DFT results

Q: What does LAK give for Be4BiP6SbSn4 [P1] (remark: doubtful: it includes the strain energy of another functional's geometry)?
A: The energy relative to the composition-weighted average of Be2Sn2P3Sb and Be2Sn2P3Bi in their C2 forms is 0.574 meV atom⁻¹.